DFT results

When hcp Al is calculated with DFT (PBE) (remark: doubtful), the mean Fermi velocity is 14.94 10⁵ m/s.

We ran DFT (PBE) on a freestanding sheet of VSe2 (remark: doubtful) and found that its density of states within about 0.2 eV of the Fermi level is 0.477 states/eV per atom, its spin polarisation near the Fermi level is -9.93 % and its largest spin moment on one atom is 0.726 μB.

We ran DFT (PBEsol) on Sn2GeSeTe2 [P3m1, #156] (remark: doubtful: the gap is so narrow that the bands may be inverted) and found that its hole mass (harmonic mean over directions) is 0.258 m_e.

When Hg11Ga4P4Cl16 [C2/m, #12] (+1% uniaxial strain parallel to [001]) is calculated with DFT (LDA), the longest distance from Ga to its first shell of neighbours is 2.187 Å and the mean transverse strain is -0.435 %.